When MeOH adsorbed on Si0.5Ge0.5(100)-(2×1), with one Cl on each dimer atom (non-dissociative adsorption, θ = 0.82 nm⁻²) is calculated with ωB97M-V//r²SCAN+rVV10 (remark: not checked against measurements; one random arrangement of the alloy), the Ead (negative values indicate attraction to the surface) is -0.39 eV.
When CH3Br(ads) on Al3Sc(111) with Al/Sc termination is calculated with rev-vdW-DF2 (remark: this method missed its lab check), the adsorption energy, with more negative values meaning stronger binding is -0.67 eV and the formation energy relative to CH4(g), HBr(g) and H2(g) is 0.09 eV.
We ran ωB97M-V//r²SCAN+rVV10 on HfCp(NMe2)3 adsorbed on bare monoclinic HfO2(-111) (non-dissociative adsorption, θ = 0.76 nm⁻²) (remark: not checked against measurements) and found that its Ead (negative values indicate attraction to the surface) is -3.44 eV.
When octafluorocyclobutane adsorbed on amorphous InGaZnO4 with 6.9 OH per nm² (non-dissociative adsorption, θ = 0.86 nm⁻²) is calculated with HSE06-D3//r²SCAN+rVV10 (remark: not checked against measurements; one small patch, and a learned potential made the glass; the surface is metastable, as it has a lower form), the Ead (negative values indicate attraction to the surface) is -0.44 eV.
We ran ωB97M-V//r²SCAN+rVV10 on BuSH adsorbed on dried amorphous SiO2, with strained, exposed Si and 1.4 free OH per nm² (coverage 0.69 per nm², intact) (remark: the same calculation in r2SCAN+rVV10 missed its lab check; one small patch, and a learned potential made the glass; the surface is metastable, as it has a lower form) and found that its Ead (negative values indicate attraction to the surface) is -1.14 eV.
We ran r²SCAN+rVV10 on benzene adsorbed on bare CoSi2(111), ending in a Si-Co-Si trilayer (non-dissociative adsorption, θ = 0.91 nm⁻²) (remark: not checked against measurements) and found that its Ead (negative values indicate attraction to the surface) is -1.05 eV.
We ran rev-vdW-DF2 on HexSH adsorbed on TiN(111), with a full layer of O in the places of the next N (non-dissociative adsorption, θ = 0.68 nm⁻²) (remark: not checked against measurements; an idealized termination) and found that its Ead (negative values indicate attraction to the surface) is -0.64 eV.
When EtNH2 adsorbed on bare Si(100), with buckled dimers (p(2×2)) (coverage 0.85 per nm², intact) is calculated with r²SCAN+rVV10 (remark: this method missed its lab check), the Ead (negative values indicate attraction to the surface) is -2.01 eV.
When CF2 adsorption on fluorinated β-Ga2O3(010) (2.9 F_t and 8.7 F_br per nm²) (non-dissociative adsorption, θ = 0.73 nm⁻²) is calculated with r²SCAN+rVV10 (remark: not checked against measurements; the surface is metastable, as it has a lower form; a bond of the surface opens), the Ead (negative values indicate attraction to the surface) is -1.88 eV.
We ran rev-vdW-DF2 on SiH3N(CH3)2 adspecies on the Si termination of tetragonal MoSi2(112) (remark: this method missed its lab check) and found that its adsorption energy, with more negative values meaning stronger binding is -1.28 eV and its formation energy referenced to gas-phase CH4, NH3, SiH4 and H2 is 0.34 eV.
We ran RPBE//rev-vdW-DF2 on MoOF adsorbed on Mo(321) (remark: the same calculation in rev-vdW-DF2 missed its lab check) and found that its adsorption energy, with more negative values meaning stronger binding is -5.09 eV and its formation energy ΔEf with respect to solid molybdenum and gaseous HF, H2O and H2 is -2.25 eV.
We ran RPBE-D3//r²SCAN+rVV10 on AlMe3 adsorbed on bare Cu2O(111) (coverage 0.81 per nm², intact) (remark: not checked against measurements; counts from the monomer, though the vapour can be largely dimers; at best metastable, as a reacted form is lower in r2SCAN+rVV10) and found that its Ead (negative values indicate attraction to the surface) is -2.35 eV.
When CF4 adsorbed on β-Si3N4(0001) with 6.0 OH and 6.0 NH per nm² (coverage 0.67 per nm², intact) is calculated with RPBE-D3//r²SCAN+rVV10 (remark: not checked against measurements; the surface is metastable, as it has a lower form), the Ead (negative values indicate attraction to the surface) is -0.14 eV.
We ran r²SCAN+rVV10//rev-vdW-DF2 on atomic Br adsorbed on Si-terminated C54-TiSi2(111) precovered with 8.8 Br per nm² (slab area 1.36 × 10⁻¹⁴ cm² per cell) (remark: the same calculation in rev-vdW-DF2 missed its lab check on clean surfaces; the surface itself rearranges; the layer has a lower arrangement that the search missed; the search may have missed a lower arrangement of the layer; may include a further rebuilding of the surface; the layer is metastable) and found that its adsorption energy, with more negative values meaning stronger binding is -2.65 eV and its shift in adsorption energy vs. the clean surface (positive if weaker) is 0.25 eV.
We ran r²SCAN+rVV10//rev-vdW-DF2 on Ru(EtCp)2 adsorbed on Ru(0001) precovered with 3.8 NH per nm² (slab area 1.59 × 10⁻¹⁴ cm² per cell) (remark: the same calculation in rev-vdW-DF2 missed its lab check on clean surfaces) and found that its adsorption energy, with more negative values meaning stronger binding is -1.32 eV and its shift in adsorption energy vs. the clean surface (positive if weaker) is 0.51 eV.
We ran rev-vdW-DF2//r²SCAN+rVV10 on SiCl4 adsorbed on fluorinated MgO(111), with 13.1 bridging F per nm² (coverage 1.09 per nm², intact) (remark: not checked against measurements) and found that its Ead (negative values indicate attraction to the surface) is -0.28 eV.